First-principles data

## monoclinic HfO₂, copper interstitial, overall spin moment 0 μB when the defect charge is +3, 1 μB when it is +2
HSE06 results
remark: such values missed their lab check
Franck–Condon shift d_FC in charge state +3, from the geometry of charge state +2: 1.00 eV
Huang-Rhys parameter for charge state +3, from the relaxed geometry of charge state +2: 20
effective phonon frequency ħΩ for charge state +3 in the +3/+2 configuration coordinate diagram: 42 meV
Franck–Condon shift d_FC in charge state +2, from the geometry of charge state +3: 1.11 eV
Huang-Rhys parameter for charge state +2, from the relaxed geometry of charge state +3: 23
effective phonon frequency ħΩ for charge state +2 in the +3/+2 configuration coordinate diagram: 41 meV

## wurtzite GaN (P63mc), interstitial F, net spin 0 μB at charge +1 and 1 μB at charge 0
HSE06 results
remark: one charge is never the lowest (negative U); from an extrapolated curve; such values missed their lab check
Franck–Condon shift d_FC in charge state +1, from the geometry of charge state 0: 1.71 eV
Franck–Condon shift d_FC in charge state 0, from the geometry of charge state +1: 3.62 eV

## β-Si3N4 (P63/m), P on Si's site next to interstitial H, net spin 1 μB at charge -1 and 0 μB at charge -2
DD-r2SCAN results
remark: it has rearranged away from the named sites; one charge is never the lowest (negative U); such values missed their lab check
Franck–Condon shift d_FC in charge state -1, from the geometry of charge state -2: 1.34 eV
Huang-Rhys parameter for charge state -1, from the relaxed geometry of charge state -2: 26
effective phonon frequency ħΩ for charge state -1 in the -1/-2 configuration coordinate diagram: 46 meV
Franck–Condon shift d_FC in charge state -2, from the geometry of charge state -1: 1.26 eV
Huang-Rhys parameter for charge state -2, from the relaxed geometry of charge state -1: 21
effective phonon frequency ħΩ for charge state -2 in the -1/-2 configuration coordinate diagram: 53 meV

## diamond cubic Si (Fd-3m), Sc on Si's site, net spin 0 μB at charge +1 and 1 μB at charge 0, in a metastable form at charge 0
HISS results
remark: it has rearranged away from the named sites; such values missed their lab check
Franck–Condon shift d_FC in charge state +1, from the geometry of charge state 0: 0.09 eV
Huang-Rhys parameter for charge state +1, from the relaxed geometry of charge state 0: 3.5
effective phonon frequency ħΩ for charge state +1 in the +1/0 configuration coordinate diagram: 26 meV
Franck–Condon shift d_FC in charge state 0, from the geometry of charge state +1: 0.09 eV
Huang-Rhys parameter for charge state 0, from the relaxed geometry of charge state +1: 3.6
effective phonon frequency ħΩ for charge state 0 in the +1/0 configuration coordinate diagram: 26 meV

## α-quartz SiO₂, iridium atom occupying a silicon lattice site, total spin moment of 3 μB in the 0 charge state and 2 μB in the -1 charge state, with a metastable structure in the -1 charge state
HSE06 results
remark: such values missed their lab check
Franck–Condon shift d_FC in charge state 0, from the geometry of charge state -1: 1.05 eV
Huang-Rhys parameter for charge state 0, from the relaxed geometry of charge state -1: 39
effective phonon frequency ħΩ for charge state 0 in the 0/-1 configuration coordinate diagram: 20 meV
Franck–Condon shift d_FC in charge state -1, from the geometry of charge state 0: 1.02 eV
Huang-Rhys parameter for charge state -1, from the relaxed geometry of charge state 0: 35
effective phonon frequency ħΩ for charge state -1 in the 0/-1 configuration coordinate diagram: 21 meV

## 4H-SiC, complex of the hydrogen interstitial and the hydrogen interstitial, overall spin moment 1 μB when the defect charge is -1, 0 μB when it is -2
DD-r2SCAN results
remark: one charge is never the lowest (negative U); the pair isn't bound at some charges; such values missed their lab check
Franck–Condon shift d_FC in charge state -1, from the geometry of charge state -2: 0.61 eV
Huang-Rhys parameter for charge state -1, from the relaxed geometry of charge state -2: 9.0
effective phonon frequency ħΩ for charge state -1 in the -1/-2 configuration coordinate diagram: 63 meV
Franck–Condon shift d_FC in charge state -2, from the geometry of charge state -1: 0.79 eV
Huang-Rhys parameter for charge state -2, from the relaxed geometry of charge state -1: 10
effective phonon frequency ħΩ for charge state -2 in the -1/-2 configuration coordinate diagram: 73 meV